Calculations on Be on Al's site next to Sc on Al's site in wurtzite AlN [P63mc] (charge -1) with r2SCAN (remark: such values missed their lab check) yield a ΔE_B(N 1s) w.r.t. perfect bulk (initial-state approx., 1 atom, 1.2 Å from defect center) of -1.18 eV, a ΔE_B(N 1s) w.r.t. perfect bulk (initial-state approx., 1 atom, 1.9 Å from defect center) of -0.58 eV, a N 1s core-electron binding energy shift ΔCEBE referenced to defect-free bulk (initial-state model, mean of 2 atoms at a distance of 2.7 Å from the defect centre) of -0.77 eV, a N 1s core-electron binding energy shift ΔCEBE referenced to defect-free bulk (initial-state model, mean of 2 atoms at a distance of 2.9 Å from the defect centre) of -0.91 eV and a ΔE_B(N 1s) w.r.t. perfect bulk (initial-state approx., 1 atom, 3.4 Å from defect center) of -0.53 eV.